First-principles data

monoclinic HfO2, complex formed by an interstitial H atom and Mg incorporated on the Hf sublattice, charge -1, atom: Mg with 7 O at 2.07 to 2.50 Å and 1 H at 2.09 Å, part of the defect; PBEsol ΔSCF on r2SCAN geometries (remark: such values missed their lab check, which had only other elements; the frozen core may make Mg's shifts 10 to 20% too large; less sure, as charge may have moved towards the hole); Mg 2p XPS chemical shift vs. Mg on the Hf site (q = -2) 0.37 eV
sinoite (Si2ON2), Cl incorporated on the N sublattice; DFT (r2SCAN); minimum Cl–Si interatomic distance in charge state +2 2.10 Å; Cl off-site displacement, q = +2 0.58 Å; minimum Cl–Si interatomic distance in charge state 0 2.08 Å; Cl off-site displacement, q = 0 2.12 Å; minimum Cl–Si interatomic distance in charge state -1 2.41 Å; Cl off-site displacement, q = -1 2.12 Å
cubic WN (Pm-3m), interstitial Cu (Cu_i) diffusion; DFT (r2SCAN); Bader charge on Cu in the most stable configuration 0.83 e; μ(Cu) in the lowest-energy state 0.0 μ_B; relaxation volume in the lowest-energy state 6.4 Å3; shortest Cu-N distance in the lowest-energy state 2.10 Å
gaseous SnMe(NH2), name: amido(methyl)tin; ωB97M-V//ωB97X-D3(BJ); spin multiplicity of the ground state 1
yttrium-doped ZrO2, monoclinic P21/c polymorph, 6.25% cation-site substitution, 1.56% of O sites vacant as compensation, coherent with the (111) plane of the polar phase at +1% biaxial strain, in its own most stable orientation, one SQS supercell (Zr30Y2O63); r2SCAN+rVV10; effective coordination number around Y 6.8; mean bond length around Y 2.262 Å; effective coordination number around Zr 6.6; mean bond length around Zr 2.131 Å; effective coordination number around O 3.3; mean bond length around O 2.133 Å
gaseous SiMe3(CF3), name: trimethyl(trifluoromethyl)silane; ωB97M-V without VV10//ωB97X-D3(BJ) (remark: not checked against measurements); mean static electronic polarizability volume α′ 11.7 Å3
the aqueous conversion of [CeCl(OH)(H2O)6]⁺ (dodecahedral, doublet) to [CeCl(OH)(H2O)5]⁺ (pentagonal bipyramidal, doublet), balanced by liquid water; LC-ωPBE-D3(BJ)/SMD//B3LYP-D4 with no outer waters (remark: not checked against measurements); standard Gibbs free energy change at 25 °C -1.7 kJ mol⁻¹
N dangling bond (backed by three Ga) with added H near the interface of SiO2 on the polar faces of GaN, 1.1 Å inside GaN from interface 2, SiO2/GaN on the (000-1) N face; hybrid DFT (HSE06) (remark: one site in one model; a lower structure may be missing; not checked against measurements); passivation energy referenced to molecular H2 (negative = exothermic, EF at mid-gap of GaN) -2.42 eV
gaseous PO2Br, name: bromodioxophosphorus; ωB97M-V without VV10//ωB97X-D3(BJ); μ 2.55 D
tetragonal IrO2 (P42/mnm), Al diffusion via vacancies, Ir-site substitutional–vacancy pair, vacancy also on the Ir site; DFT (r2SCAN); Bader charge on Al in the most stable configuration 2.60 e; μ(Al) in the lowest-energy state 0.0 μ_B; relaxation volume in the lowest-energy state -8.5 Å3; shortest Al-O distance in the lowest-energy state 1.92 Å
Cp adsorbed on Ni/Si-terminated NiSi(010) (axes b < a < c); rev-vdW-DF2 (remark: this method missed its lab check); E_f (vs. CH4(g), H2(g)) 4.19 eV
Si(OH)(OtBu)3 adsorbed on α-cristobalite SiO2(101) with 4.9 single silanols per nm², coverage 0.61 per nm², intact; r2SCAN+rVV10; slab deformation energy 0.21 eV; adsorbate contribution to the deformation energy 0.16 eV; interaction energy of the strained adsorbate and surface in the distortion/interaction analysis -1.90 eV; nonlocal dispersion contribution to the adsorption energy -0.64 eV
Sr4Ti3O10 member of the Ruddlesden-Popper homologous series, (001) film at -1% biaxial strain, space group Cmce, the ideal Ruddlesden-Popper cell's axes a ≤ b; PBEsol on r2SCAN+rVV10 geometries (remark: not checked against measurements); avg. Sr Born effective charge (BEC, aa component) 2.47 e; bb component of the Born effective charge tensor averaged over Sr sites 2.47 e; average Born effective charge of Sr along the c axis 2.67 e; avg. Ti Born effective charge (BEC, aa component) 7.23 e; bb component of the Born effective charge tensor averaged over Ti sites 7.23 e; average Born effective charge of Ti along the c axis 6.06 e
free pair of neutral calcium and iron atoms, lowest state found, referenced to the free atoms; scalar-relativistic CCSD(T) (remark: not checked against measurements); energy relative to the separated atoms at R = 0.2 Å 9808.3 eV; energy relative to the separated atoms at R = 0.25 Å 6098.9 eV; energy relative to the separated atoms at R = 0.3 Å 3931.6 eV; energy relative to the separated atoms at R = 0.35 Å 2630.1 eV; energy relative to the separated atoms at R = 0.4 Å 1833.7 eV; energy relative to the separated atoms at R = 0.45 Å 1330.1 eV
rutile TiO2(110) after surface fluorination to a terminal F coverage of 5.2/nm² and a bridging F coverage of 5.2/nm², etch step *TiF2 + *O + HF(g) + HF(g) → *TiF2-F + *O-H + HF(g) (HF splitting its H-F bond over TiF2 and O, with a second HF as the proton's relay), initial-state bond distances from one Ti at the site: 1.86, 1.90, 1.90 and 2.02 Å to O, 1.97 and 1.97 Å to F, surface cell of 1.15 nm²; ωB97M-V//r2SCAN+rVV10 (remark: not checked against measurements; a better way to the gas may need less; sensitive to the slab's thickness; the surface is metastable, as it has a lower form); E_des of the gaseous product 0.33 eV
the reaction MoO3* → MoO2* + O* on Mo(111); harmonic transition-state theory on RPBE//rev-vdW-DF2; log10 k_fwd (s⁻¹) at 200 °C 3.2; log10 k_fwd (s⁻¹) at 300 °C 4.9; log10 k_fwd (s⁻¹) at 400 °C 6.1; log₁₀(k_−1/s⁻¹), reverse step, per site with θ = 1 for each reacting adsorbate, T = 300 °C 12.2; log10 of the reactive sticking coefficient at 300 °C 0.0